Computed values

With DFT (r2SCAN), we obtain for Mn₃Fe in Immm a magnetization M of 0.0 μB per atom.